rutile SnO2, stress-free, space group P42/mnm, the ideal rutile cell's axes a ≤ b | PBEsol on r²SCAN+rVV10 geometries (remark: not checked against measurements) | mean Born dynamical charge of tin in the a direction: 4.13 e | mean Born charge of tin in the b direction: 4.13 e | average Born effective charge of Sn along the c axis: 4.54 e | mean Born dynamical charge of oxygen in the a direction: -2.07 e | mean Born charge of oxygen in the b direction: -2.07 e | average Born effective charge of O along the c axis: -2.27 e